DFT results

ZnCdGe2O6 [R3] was studied in LDA (remark: doubtful: it includes the strain energy of another functional's geometry), where its mixing energy relative to ZnGeO3 and CdGeO3 in the R3c structure equals 21.77 meV atom⁻¹.